Calculated properties

crystal, symmetry, case, theory, result
Mn-Fe compound Mn₃Fe₅, Cmmm, (221) facet, r2SCAN meta-GGA, surface energy σ 2.16 J m⁻²
niobium iron silicide (Nb₄Fe₄Si₇), I4/mmm, -, r2SCAN meta-GGA, theoretical band gap 0.00 eV
Ta-Fe-Ga compound Ta₃Fe₈Ga, P3m1, -, r2SCAN meta-GGA, E_f -0.07 eV atom⁻¹
Ca₂O₅Te, C2/c, -, r2SCAN meta-GGA, E_f -2.37 eV atom⁻¹